First-principles data

3R-molybdenum diselenide, freestanding sheet, 1 layer | optB88-vdW | IP: 5.6 eV
NaLiSr6Ir2O12 (R32) | PW91 (remark: doubtful: it includes the strain energy of another functional's geometry) | formation enthalpy: -2.2 eV/atom
Sn2GeTe3 (C2/m) | r2SCAN | atomic volume: 30 Å³/atom
Si3Ge5 (P-43m) | Tersoff (force field) | Γ-point frequency of the computational cell's topmost phonon branch: 438.7 cm⁻¹ | mixing energy relative to Si and Ge in the Fd-3m structure: 7.829 meV/atom
CuGaW2O8 (C2/c) | PBEsol | formation enthalpy: -1.9 eV/atom
CaLaAlO4 (I4mm), (100) surface plane, 3.7 Å film | r2SCAN | mean nearest-neighbour (NN) spacing: 2.029 Å | slab thickness between the outermost nuclei: 2.529 Å | shortest interatomic distance d_min: 1.861 Å
MnZn4Se5 (R3m), (11-20) surface plane, 4.1 Å film | AM05 | magnetic moment: 0.5 μB per atom
WC-type NbN (P-6m2) | r2SCAN+rVV10 | N(E) within ~0.2 eV of EF: 0.087 states/eV per atom